Computed values

- Mo₆MnTe₆ (C2/m): rVV10 (remark: not the ground state) DOS near E_F (about ±0.4 eV) 0.266 states/eV per atom, spin polarization around the Fermi energy -20.69 %, maximum site-projected spin moment 4.154 Bohr magnetons
- Li2MgCdBi2 (P-4m2), neutral Li interstitial, 24-atom cell, from the pure elements: PET-MAD-S 1.6 (machine-learned potential) formation energy -0.20 eV
- Sc₃Cu₃SiGe₂ (10-10) (P-62m), 22.2 Å film: vdW-DF3-opt2 DOS near E_F (about ±0.2 eV) 0.266 states/eV per atom
- MnFe₂Al₃, (101)-oriented slab, about 8 Å thick ({310} on the underlying cubic axes): PBEsol+DMFT largest paramagnetic-state d-shell local moment at long times 2.815 Bohr magnetons, largest instantaneous d-electron local moment 3.138 Bohr magnetons
- Ti₂Co, (001)-oriented slab, about 10 Å thick ({100} on the underlying cubic axes), with Zr for the outermost Ti: GGA-PBEsol magnetic moment 0.54 μB per atom
- MgYPd₂ (110) (P4/mmm), 9.5 Å film: HSE DOS near E_F (about ±0.2 eV) 0.344 states/eV per atom
- RbIn₄ (I4/mmm), neutral In vacancy defect (4-fold site), 25-atom cell: GGA-PBEsol DOS near E_F (about ±0.4 eV) 0.399 states/eV per atom
- hexagonal close-packed Ru, Li at a substitutional site, 1 in 36: DFT-LDA DOS near E_F (about ±0.4 eV) 0.835 states/eV per atom